Calculations on GdPdSb (space group P63mc) with DFT (r2SCAN) yield a formation energy of -1.16 eV/atom. With DFT (r2SCAN), we obtain for SmNiSb2 (space group P4/nmm) a formation energy of -0.80 eV/atom. With r2SCAN+U, we obtain for TlCuPO4 (space group C2/c) a formation energy of -1.79 eV/atom. With DFT (r2SCAN), we obtain for Gd2Ta2O7Cl2 (space group C2/m) a formation energy of -3.26 eV/atom. With DFT (r2SCAN), we obtain for Y2UPuP4 (space group P2/m) a formation energy of -1.66 eV/atom. Calculations on K4Au8Ga (space group C2/m) with DFT (r2SCAN) yield a formation energy of -0.38 eV/atom. With r2SCAN+rVV10, we obtain for Ba4As2S (space group Fd-3m) a formation energy of -1.53 eV/atom. With DFT (r2SCAN), we obtain for Mg5PdAg4 (space group P4/mmm) a formation energy of -0.31 eV/atom.